Computed values

crystal  functional  remark  reaction energy at infinite separation of the adsorbed species [eV]
CH3CH2I(a) → C2H5(a) + I(a) on the Ru(0001) facet  rev-vdW-DF2  not checked against measurements  -1.63
the reaction NH2N* → NH2* + N* on Mo(321)  optB88-vdW//rev-vdW-DF2  not checked against measurements  -2.40